Simulation summary

Task: estimate the PBEsol result for the (110) surface of Ti4Ag3 [No. 139] (film thickness 8.1 Å).
Answer: theoretical band-gap energy 0.00 eV

Q: What does PET-OMAD-S (machine-learned potential) give for RbIn4I5 [No. 87]?
A: The cell volume per atom is 40.9 A^3/atom.

Q: What does PBEsol give for Ba2CaLa3Ge3Sn3 [No. 5]?
A: The cell volume per atom is 30.1 A^3/atom.

Q: What does MACE-MPA-0 (machine-learned potential) give for neutral V_O (1-fold site) in PbTiO3 [No. 11] (30-atom supercell, referenced to the pure elements)?
A: The defect formation energy is 4.80 eV.

Task: estimate the HISS result for the (100) surface of HfV2P [No. 63] (film thickness 8.3 Å) (remark: doubtful: it includes the strain energy of another functional's geometry).
Answer: surface formation energy 2.78 J/m2

Q: What does PBEsol give for Fe2Zr3Si4 [No. 12]?
A: The DOS within ~0.2 eV of EF is 0.521 states/eV per atom, the Hill-averaged shear modulus GH is 103.5 GPa, the E_Hill is 258.2 GPa, the isotropic Poisson ratio (VRH) is 0.248, the isotropic aggregate VP is 7.120 km s⁻¹ and the shear sound speed (polycrystalline) is 4.120 km s⁻¹.

Q: What does PBEsol give for the (11-20) surface of K6AsBi [No. 187] (film thickness 11.9 Å)?
A: The surface formation energy is 0.23 J/m2.

Q: What does PBEsol give for a neutral Ir-on-Rh antisite in MgIrRhAl [F-43m] (32-atom cell)?
A: The DOS within ~0.4 eV of EF is 0.328 states/eV per atom.

Task: estimate the PBEsol result for the (110) surface of Hf4CoAg [P4/mmm] (6.7 Å film).
Answer: total magnetic moment per atom 0.00 μB per atom

Q: What does r²SCAN give for the (010) surface of Tl3SeF [No. 11] (film thickness 4.2 Å)?
A: The ionization energy is 4.36 eV.

Q: What does PBEsol give for the (10-10) surface of Ta2NbC3 [No. 164] (film thickness 8.2 Å)?
A: The surface formation energy is 3.66 J/m2.

Q: What does PBEsol give for Ge_As in CaCu2As2 [No. 164] (on 1 of 18 sublattice sites)?
A: The DOS within ~0.4 eV of EF is 0.560 states/eV per atom.

Q: What does r²SCAN+D3(BJ)-ATM give for Hf_Zr in Zr2Pd9Cu [No. 123] (on 1 of 4 sublattice sites)?
A: The substitution energy is -0.12 eV.

Q: What does r²SCAN+D3(BJ)-ATM give for W_Ru (site 1 of 3) in Ru2Ge3 [No. 116] (on 1 of 16 sublattice sites) (remark: doubtful: it includes the strain energy of another functional's geometry)?
A: The substitution energy is 2.68 eV.

Q: What does r²SCAN give for Y8Si3PTe4 [No. 166]?
A: The a is 8.422 Å and the c is 21.22 Å.

Q: What does PBEsol give for Cu substituting for Pd in PdCo3SiGe3 [Cm] (1 in 4)?
A: The substitution energy is 0.78 eV.

Task: estimate the r²SCAN result for the (11-20) surface of Sc4SnC2Se [P-6m2] (5.1 Å film).
Answer: surface formation energy 1.59 J/m2

Task: estimate the HSE06 result for the (101) surface of Ti2Ta2NbRu5 [No. 123] (film thickness 12.0 Å).
Answer: theoretical band-gap energy 0.00 eV

Q: What does r²SCAN give for ordered InP0.4Sb0.6 [No. 71]?
A: The a is 3.998 Å, the cell parameter along the b axis is 5.837 Å, the c is 21.60 Å, the mass per unit volume is 6.596 g/cm³, the mean NN distance is 2.829 Å and the minimum distance between any two atoms is 2.669 Å.

Q: What does PBEsol give for Y3PS2 [P-3m1]?
A: The DOS within ~0.2 eV of EF is 0.361 states/eV per atom.

Task: estimate the MVS result for Cd3PbSSeTe2 [No. 69].
Answer: DOS within ~0.4 eV of EF 0.117 states/eV per atom

Q: What does HSE06 give for C_N (next to 2 Ge and 2 Si) in SnGe2Si3N8 [No. 44] (on 1 of 16 sublattice sites)?
A: The theoretical gap between the highest occupied and lowest unoccupied levels is 0.000 eV.

Task: estimate the LDA result for a 2D sheet of HfMo2O8 [No. 164] (1-layer).
Answer: CBM depth below vacuum 5.68 eV

Q: What does LDA give for the (10-10) surface of RhZn2Al6 [No. 189] (film thickness 12.3 Å)?
A: The DOS within ~0.2 eV of EF is 0.357 states/eV per atom.

Task: estimate the LDA result for CoSe2 [Fd-3m].
Answer: DOS within ~0.4 eV of EF 0.722 states/eV per atom

Q: What does HSE06+D3 give for InSbSTe2 [No. 6]?
A: The average interlayer spacing is 9.919 Å.

Task: estimate the r²SCAN result for Pd_Pt (next to 8 Pt and 4 V) in V2Pt3 [No. 139] (on 1 of 15 sublattice sites).
Answer: a 2.708 Å, c 19.43 Å, mean dopant-site bond length (CN = 12) 2.760 Å and lattice volume change on a per-atom basis -0.106 %

Q: What does LDA give for Ti5Si [No. 65]?
A: The DOS within ~0.2 eV of EF is 1.252 states/eV per atom.

Task: estimate the LDA result for a (10-10) film of Zr6PdSe2 (about 13 Å thick (on the ordered crystal's own axes), with Hf for the outermost Zr).
Answer: theoretical band-gap energy 0.00 eV

Task: estimate the HISS result for a (001) film of Ta3Mo (about 11 Å thick ({332} on the underlying cubic axes)).
Answer: DOS within ~0.2 eV of EF 0.699 states/eV per atom

Task: estimate the AM05 result for neutral O_i in Pd2AuSn [No. 123] (32-atom host supercell).
Answer: DOS within ~0.4 eV of EF 0.410 states/eV per atom

Task: estimate the optB88-vdW result for a neutral F interstitial in BaAg2ZnF8 [P-1] (36-atom cell).
Answer: DOS within ~0.4 eV of EF 0.377 states/eV per atom